Calculated properties

cassiterite (SnO2) ((110) plane strained biaxially by +0.75%) was studied in GLLB-SC, where its hole mass (harmonic mean over directions) equals 1.830 m_e.
Within DFT-PBE, AsVTe4 in Cmmm, no. 65 (P = 0.5 GPa) is found to have a net magnetic moment of 0.2 μB per atom.
Within PET-OMat-S+D3(BJ) (machine-learned potential), Cs2TiF6 in P-3m1 (-0.75% biaxial strain in the (0001) plane) is found to have an energy relative to the unstrained cell of 0.385 meV/atom and a mean in-plane stress, positive in tension of -0.448 GPa.
Within DFT-PBEsol, NiSc2SnO6 in P-6m2, no. 187 is found to have a volume of 12 Å³ per atom.